DFT results

According to r2SCAN, Fe2As2TeSe (P-1) has a calculated density of 7.670 g/cm^3, a ⟨d<sub>NN</sub>⟩ of 2.365 Å, an a-axis lattice constant of 5.985 Å, a lattice parameter b of 6.074 Å, a lattice constant c of 6.100 Å and a Te–neighbour distance averaged over the 4 closest atoms of 2.558 Å.

At the PBEsol level, Bi<sub>2</sub>SrBa<sub>2</sub> (P-3m1, trigonal) shows a calculated density of 6.022 g/cm^3, a ⟨d<sub>NN</sub>⟩ of 3.487 Å, an a-axis lattice constant of 5.820 Å, a lattice constant c of 7.334 Å, a Sr–neighbour distance averaged over the 11 closest atoms of 3.835 Å and a Ba–neighbour distance averaged over the 11 closest atoms of 3.912 Å.